the gas-phase dissociative ionization e⁻ + SH → S⁺ + H + 2 e⁻ by CCSD(T)//ωB97X-D3(BJ) (remark: not checked against measurements) -> thermochemical threshold energy at 0 K 13.84 eV
isolated Ni adatom on H-terminated Si(100)-(2×1) (one H per dimer atom), allowing chemical reaction with the surface by r²SCAN+rVV10 (remark: this method missed its lab check; an atom lies within the surface; it reacts with the surface, and a lower structure may well be missing) -> binding energy against the free atom (positive if bound) 4.18 eV
*CF3C(O)CCOH → *CF3C(O)CCO + *H over Ir(211) by rev-vdW-DF2 (remark: this method missed its lab check) -> activation barrier from the adsorbed reactant 0.78 eV, energy of the transition state relative to the gas-phase reactant -3.58 eV
wurtzite Al0.67Sc0.33N with 4.17% B on the cation sublattice, fully relaxed, single Al30Sc16B2N48 SQS by r²SCAN+rVV10 -> longitudinal sound speed along c at open circuit 8.90 km/s
Cl/Ru2Al3(110), Os2Al3-type substrate, one adsorbed Cl atom per cell, surface area per cell: 155 Å² by LAK + Boltzmann transport (remark: the same calculation in r2SCAN missed its lab check on pure metals) -> diffuseness 1 - p of electron scattering (share of drift momentum lost, 0 if specular) 0.536, added resistivity times thickness per surface of a thick film (averaged over current directions) 27.49 μΩ cm nm, added resistivity times thickness per surface of a thick film (current along [1-10]) 17.71 μΩ cm nm, added resistivity times thickness per surface of a thick film (current along [001]) 37.28 μΩ cm nm, diffuse-scattering cross-section per defect 20.0 Å², rise in resistivity times thickness over the clean surface's, scaled to one defect per nm² 10.27 μΩ cm nm
gaseous TiCl2(NH2)2, name: diamidodichlorotitanium by ωB97M-V//ωB97X-D3(BJ) -> Ti 3d share of the extra electron's orbital in the relaxed anion 80 %, Cl 3p share of the extra electron's orbital in the relaxed anion 8 %, H 1s share of the extra electron's orbital in the relaxed anion 4 %, share of the extra electron's orbital in the relaxed anion that lies outside the free atoms' occupied shells 7 %, root-mean-square radius of the extra electron's orbital in the relaxed anion 1.2 Å
amorphous SiO2 surface at a coverage of 4.1 F atoms per nm², Cl atom (bonded to Si of the surface) of reacted BCl3 (split into BCl2 (on O) and Cl (on Si)), at a coverage of 0.69/nm² by PBEsol ΔSCF on r²SCAN+rVV10 geometries (remark: its lab check passed, but had no case like this; one small patch, and a learned potential made the glass; the surface is metastable, as it has a lower form; other products may be lower) -> core-level Cl 2p3/2 binding energy (from the vacuum level of the adsorbate-free surface, calibrated to one measured line) 205.98 eV
reaction RuCl3Br(g) + e⁻ → RuCl3⁻(g) + Br(g) by PBE0-D3(BJ)//ωB97X-D3(BJ) (remark: not checked against measurements; a ground state's spin is unsure) -> thermochemical threshold energy at 0 K -1.60 eV
gaseous Co(NO), name: nitrosylcobalt by B2GP-PLYP-D3(BJ)//ωB97X-D3(BJ) (remark: not checked against measurements; a ground state's spin is unsure; lacks the spin-orbit correction) -> adiabatic electron affinity 1.49 eV
aqueous-phase Si–H bond breaking induced by the HF2⁻ ion in the Si native-oxide model cluster Si(OSiH3)3–H, associative pathway, 3 additional explicit waters, etchant concentration 1 mol/L by ωB97M-V/SMD//B3LYP-D4 (remark: this method missed its lab check) -> gas-phase electronic part of the Gibbs energy barrier at 25 °C -42.2 kJ/mol, continuum solvation part of the Gibbs energy barrier at 25 °C 55.4 kJ/mol, zero-point part of the Gibbs energy barrier at 25 °C 4.6 kJ/mol, thermal enthalpy part of the Gibbs energy barrier at 25 °C -1.2 kJ/mol, entropic (-TΔS) part of the Gibbs energy barrier at 25 °C 61.7 kJ/mol
a-Si3N4 surface bearing 4.3 NH2 groups and 4.3 NH groups per nm², inhibitor layer of 1-octanethiol (bound by OctSH + NH2* → C8H17S* + NH3), 1.16 nm² of surface per supercell by rev-vdW-DF2//r²SCAN+rVV10 (remark: r2SCAN+rVV10 missed its lab check on layers' densities and losses; one patch of a glass that a learned potential made; the slab has a lower form; this layer may not form) -> saturation coverage (until sites run out or further molecules gain over 0.6 eV less than the first) 3.4 molecules per nm²
the gas-phase reaction Y(Me-amd)3 → Y(Me-amd)2 + Me-amd, Me-amd: N,N'-dimethylacetamidinato by a collision-limit estimate on r²SCAN-D4//PBE0-D3(BJ) (remark: not checked against measurements) -> log10 of an upper bound on the high-pressure rate constant in s⁻¹ (200 °C) -29.4, log10 of an upper bound on the high-pressure rate constant in s⁻¹ (300 °C) -20.8, log10 of an upper bound on the high-pressure rate constant in s⁻¹ (400 °C) -14.7